DFT results

ωB97X-D3(BJ) predicts that gaseous Pt(CO)2⁻ (doublet, anion of: dicarbonylplatinum) has a vibrational zero-point energy of 0.410 eV, a lowest harmonic wavenumber ν̃_min of 53 cm^-1 and a highest normal-mode frequency (harmonic) of 2012 cm^-1. ωB97X-D3(BJ) gives gaseous MoBr5⁺ (singlet, cation of: molybdenum pentabromide) (remark: a ground state's spin is unsure) a vibrational zero-point energy of 0.137 eV, a lowest harmonic wavenumber ν̃_min of 13 cm^-1 and a highest normal-mode frequency (harmonic) of 390 cm^-1. ωB97X-D3(BJ) gives gaseous CClBr3⁻ (doublet, anion of: tribromochloromethane) a vibrational zero-point energy of 0.175 eV, a lowest harmonic wavenumber ν̃_min of 54 cm^-1 and a highest normal-mode frequency (harmonic) of 790 cm^-1. ωB97X-D3(BJ) predicts that gaseous CH2Ph (name: benzyl radical) has a vibrational zero-point energy of 3.148 eV. ωB97X-D3(BJ) predicts that gaseous Bi(vinyl)2⁻ (singlet, anion of: divinylbismuth) has a vibrational zero-point energy of 2.210 eV. ωB97X-D3(BJ) gives gaseous Ta(allyl)Cl4⁺ (doublet, rearranged, cation of: (allyl)tetrachlorotantalum) a vibrational zero-point energy of 2.041 eV. ωB97X-D3(BJ) gives gaseous AsI3⁻ (doublet, anion of: arsenic triiodide) a vibrational zero-point energy of 0.042 eV. ωB97X-D3(BJ) gives gaseous Cu(NMe2)⁺ (doublet, cation of: (dimethylamido)copper) (remark: a structure keeps a stray imaginary mode) a vibrational zero-point energy of 2.186 eV. ωB97X-D3(BJ) predicts that gaseous CHF2CH2⁺ (singlet, rearranged, cation of: 2,2-difluoroethyl radical) has a vibrational zero-point energy of 1.322 eV, a lowest harmonic wavenumber ν̃_min of 90 cm^-1 and a highest normal-mode frequency (harmonic) of 3201 cm^-1. ωB97X-D3(BJ) predicts that gaseous BCl2(NH3) (name: amminedichloroboron) has a vibrational zero-point energy of 1.256 eV, a lowest harmonic wavenumber ν̃_min of 194 cm^-1 and a highest normal-mode frequency (harmonic) of 3591 cm^-1. ωB97X-D3(BJ) predicts that gaseous Fe(PF3) (name: (trifluorophosphine)iron) (remark: a ground state's spin is unsure) has a vibrational zero-point energy of 0.265 eV, a lowest harmonic wavenumber ν̃_min of 101 cm^-1 and a highest normal-mode frequency (harmonic) of 888 cm^-1. ωB97X-D3(BJ) gives gaseous BCl3(OMe2) (name: trichloro(dimethyl ether)boron) a vibrational zero-point energy of 2.493 eV.